Computed values

When a substitutional La atom (La_C) in carbon (C) [Fd-3m, No. 227] (neutral charge state with 1 unpaired electron) is calculated with HSE06 hybrid DFT (remark: rough, as its electronic state depends on the k-points; the force constants are rough), the spring constant for stretching between lanthanum and the closest carbon atom is 19.2 eV/Å² and the bond-stretching force constant between lanthanum and each of its 2nd to 4th closest carbon atoms is 23.5 eV/Å².